[r2SCAN on HSE06 geometries] bixbyite In2O3, V_In–Mo_In, charge +1, spin 1/2, on the In site with 6 O at a mean 2.18 Å and the In site with 6 O at a mean 2.19 Å, about C1 symmetry (remark: this charge is never the stable one): spin population summed over all In atoms = -0.02 electrons, spin population summed over all Mo atoms = 0.00 electrons, spin population summed over all O atoms = 1.02 electrons